Compound	Symmetry	Method	Electron density-of-states effective mass [m₀]	CB effective density of states at 300 K [cm⁻³]	Energy difference between the first and second conduction bands [eV]	Effective mass of holes [m₀]	Hole DOS effective mass [m₀]	Nv at 300 K [cm⁻³]
rhombohedral Ca7SBr12	R-3, No. 148	r2SCAN+rVV10	2.0	7.3e+19	0.28	3.3	4.3	2.2e+20
orthorhombic Sr3H5F	Cmcm, No. 63	DFT-r2SCAN	0.56	1e+19	1.18	0.67	2.0	6.8e+19
tetragonal ordered Ba0.5Sr0.5F2	I41/amd, No. 141	DFT-r2SCAN	0.52	9.4e+18	0.53	5.3	17	1.8e+21
Tl2ZrS3	P21/m	r2SCAN+rVV10	2.8	1.2e+20	0.17	0.41	0.61	1.2e+19